First-principles data

r2SCAN meta-GGA gives neutral C at an interstitial site in Zr₃Co₂Cu₃ (No. 157) (vs. pure elements, 24 atoms/cell) a formation energy of 0.23 eV. r2SCAN meta-GGA gives a neutral Pd interstitial in LaPd8Cu4 (C2/m) (26-atom cell, from the pure elements) a formation energy of 2.11 eV. r2SCAN meta-GGA gives neutral Pd on the Au site (site 2 of 5) in VPd₃Au₁₂ (No. 123) (vs. pure elements, 32 atoms/cell) a formation energy of -0.18 eV. DFT (PBEsol) predicts that a neutral Ga vacancy (site 4 of 7) in Ga7NP2As4 (P1) (28-atom cell, from the pure elements) (remark: doubtful: this method may have relaxed the cell to another structure than the given one) has a formation energy of 3.17 eV.